Calculated properties

rev-vdW-DF2 predicts that V$_{\mathrm{Ru}}^{×}$ in YRu$_{2}$Si$_{2}$ (space group I4/mmm) (pure-element reservoirs, 25-atom supercell) (remark: doubtful: it includes the strain energy of another functional's geometry) has a formation energy E$_{f}$ of 2.33 eV. HSE06@PBE predicts that BaTa$_{2}$O$_{6}$(100) surface (space group Pbam) (slab thickness = 12.2 Å) has a VBM depth below vacuum of 7.05 eV. PBE+D3(BJ) gives Cs$_{5}$RbO$_{6}$ (space group Imm2) a heat of formation of -1.10 eV atom⁻¹. MACE-MPA-0 (machine-learned potential) predicts that HfZrO$_{4}$(100) surface (space group P2$_{1}$) (slab thickness = 10.1 Å) has a surface energy σ of 1.49 J/m².